First-principles data

DFT-r2SCAN predicts that gallium dissolved at low concentration in MnP-type IrSi has a heat of solution of Ga on Ir's site of 0.55 eV, a heat of solution of Ga on Ir's site at saturation of 0.88 eV, a change of volume by one atom of Ga on Ir's site of 3.7 Å³ and a binding energy of Ga on Ir's site with a vacancy of -0.34 eV.